Computed values

1. diamond cubic Si, Ge interstitial (Ge_i), charge +1, spin 1/2, about C3v symmetry, nucleus: Si with 4 Si at 2.35 to 2.36 Å, 5.76 Å from the atom with the most spin, mean of 3 alike: DD-PBE0 on HSE06 geometries (remark: this charge is never the stable one; probably depends on the cell's size; the isotropic part lacks core polarization) A_iso(²⁹Si) -28.1 MHz, anisotropic part b of the silicon-29 hyperfine interaction (where A∥ = a + 2b) -0.14 MHz